DFT results

Formula	System	Theory	Remark	Result
clean (0001) facet of Ru	reaction Hf(NEtMe)4 → Hf(NEtMe)3* + NEtMe* (Hf(NEtMe)4 = tetrakis(ethylmethylamido)hafnium) at a full inhibitor layer of bis(dimethylamino)dimethylsilane (bound by SiMe2(NMe2)2 → SiC6H17N2* + ½ H2; 1.9 per nm²), less one molecule per cell,, simulation cell cross-section 1.57 nm²	rev-vdW-DF2//r2SCAN+rVV10	not checked against measurements; an unconfirmed saddle	TS energy relative to separated reactants 0.34 eV; Ea from the adsorbed state 1.51 eV; ΔETS = ETS(with inhibitor) − ETS(without inhibitor), best site on each surface 2.65 eV
clean (110) facet of W	reaction [C6H13S]* + Hf(NMe2)4 → NMe2* + [C6H13S]Hf(NMe2)3 (Hf(NMe2)4 = tetrakis(dimethylamido)hafnium) at a full inhibitor layer of hexanethiol (bound by HexSH → C6H13S* + ½ H2; 6.1 per nm²), simulation cell cross-section 1.48 nm²	optB88-vdW//r2SCAN+rVV10	not checked against measurements; from a constrained structure, not a true saddle	TS energy relative to separated reactants 11.34 eV; Ea from the adsorbed state 11.91 eV
amorphous SiO2 surface bearing 4.1 OH groups per nm²	reaction O-[C3H9Si]* + Ir(acac)3 → O-Ir(acac)2* + [C3H9Si]acac (Ir(acac)3 = tris(acetylacetonato)iridium) at a full inhibitor layer of (dimethylamino)trimethylsilane (bound by SiMe3(NMe2) + H* → SiC3H9* + C2H7N; 2.8 per nm²), simulation cell cross-section 1.45 nm²	optB88-vdW//r2SCAN+rVV10	not checked against measurements; from a constrained structure, not a true saddle; one patch of a glass that a learned potential made; the slab has a lower form	TS energy relative to separated reactants 3.73 eV
amorphous Al2O3 with 7.2 OH per nm²	reaction Ru(tmm)(CO)3 → Ru(tmm)(CO)2* + CO (Ru(tmm)(CO)3 = tricarbonyl(trimethylenemethane)ruthenium) at a full inhibitor layer of acetic acid (bound by AcOH + OH* → C2H3O2* + H2O; 5.4 per nm²), less one molecule per cell,, 1.11 nm² cell	ωB97M-V//r2SCAN+rVV10	not checked against measurements; from a constrained structure, not a true saddle; one patch of a glass that a learned potential made; the reference layer relaxed to a lower form; the slab has a lower form	TS energy relative to separated reactants 2.41 eV; Ea from the adsorbed state 3.05 eV; ΔETS = ETS(with inhibitor) − ETS(without inhibitor), best site on each surface 1.71 eV